Simulation summary

At the PBEsol level, a neutral H vacancy in gamma-HMnO2 [P21/c] (32-atom cell, from the pure elements) (remark: doubtful) shows a formation enthalpy of 1.11 eV.
According to MACE-MPA-0 (machine-learned potential), the v<sub>B</sub><sup>0</sup> defect (site 1 of 2) in hexagonal ReVB<sub>4</sub> [P-6m2] (24-atom cell, chemical potentials of the pure elements) has a formation enthalpy of 2.12 eV.
According to r2SCAN, the Ge<sub>i</sub><sup>0</sup> defect in R8 germanium (32-atom cell, chemical potentials of the pure elements) (remark: doubtful: it includes the strain energy of another functional's geometry) has a formation enthalpy of 3.16 eV.
According to r2SCAN, the V<sub>O</sub><sup>0</sup> defect in cubic Cd<sub>3</sub>ZnO<sub>4</sub> [P-43m] (32-atom cell, chemical potentials of the pure elements) has a formation enthalpy of 2.62 eV.
At the PBE level, the V<sub>N</sub><sup>0</sup> defect in cubic CdFeCs<sub>2</sub>C<sub>6</sub>N<sub>6</sub> [Fm-3m] (32-atom cell, chemical potentials of the pure elements) shows a formation enthalpy of 4.74 eV.
At the LDA level, the V<sub>Cu</sub><sup>0</sup> defect in triclinic CuC<sub>2</sub>N<sub>2</sub>S<sub>2</sub> [P-1] (28-atom cell, chemical potentials of the pure elements) shows a formation enthalpy of 2.48 eV.
According to PET-MAD-S 1.6 (machine-learned potential), the V<sub>S</sub><sup>0</sup> defect in hexagonal NbSSe [P-6m2] (24-atom cell, chemical potentials of the pure elements) (remark: doubtful: it includes the strain energy of another functional's geometry) has a formation enthalpy of 2.76 eV.
According to SevenNet-0 (machine-learned potential), the V<sub>Nb</sub><sup>0</sup> defect (site 2 of 2) in monoclinic Nb<sub>2</sub>YLaO<sub>8</sub> [C2] (24-atom cell, chemical potentials of the pure elements) has a formation enthalpy of 12.41 eV.